Computed values

[HSE06] Ta3Ru (#223), Fe dopant on a Ru site, 1 in every 8 substituted: substitutional energy = 2.8 eV
[vdW-DF-C09] SrMg2AuGa (I4mm), Ag substituting for Mg, 1 in 10 (remark: doubtful: it includes the strain energy of another functional's geometry): substitutional energy = 0.3 eV